When O4RuTi (space group Pmn2_1, #31) is calculated with r2SCAN+U, the mass density is 5.59 g/cm³ and the decomposition energy (negative if stable) is 36 meV/atom.
We ran r2SCAN on CuZn2O3 (space group P-4m2) and found that its mass density is 5.84 g/cm³, its decomposition energy (negative if stable) is 46 meV/atom and its cohesive energy per atom is 3.86 eV per atom.
We ran r2SCAN on Li3Ni2Sc (space group P3m1, #156) and found that its mass density is 3.00 g/cm³, its decomposition energy (negative if stable) is 25 meV/atom, its cohesive energy per atom is 3.23 eV per atom and its Fermi-level density of states is 0.56 per eV per atom.
We ran r2SCAN on BiPt2Sc5 (space group I4/mcm, #140) and found that its mass density is 7.90 g/cm³, its decomposition energy (negative if stable) is 38 meV/atom, its cohesive energy per atom is 5.18 eV per atom and its Fermi-level density of states is 0.92 per eV per atom.
When Ga2Mo4Ti (space group P2/m, #10) is calculated with r2SCAN, the mass density is 8.91 g/cm³, the decomposition energy (negative if stable) is 34 meV/atom, the cohesive energy per atom is 4.94 eV per atom and the Fermi-level density of states is 0.48 per eV per atom.
We ran r2SCAN on AlN4TaTi (space group Imma, #74) and found that its mass density is 6.75 g/cm³ and its cohesive energy per atom is 6.47 eV per atom.
When B3Ta4 (space group Pmmn, #59) is calculated with r2SCAN, the mass density is 14.69 g/cm³, the decomposition energy (negative if stable) is 22 meV/atom, the cohesive energy per atom is 7.96 eV per atom and the Fermi-level density of states is 0.30 per eV per atom.
We ran r2SCAN+rVV10 on manganese(II) chloride (MnCl2) (space group Pnnm, #58) and found that its mass density is 3.22 g/cm³ and its cohesive energy per atom is 3.69 eV per atom. In experiments on MnCl2 (C19, R-3m), the density is 2.977 g/cm³. In experiments on MnCl2 (R-3m), the cohesive energy is 3.5 eV per atom (heats of formation).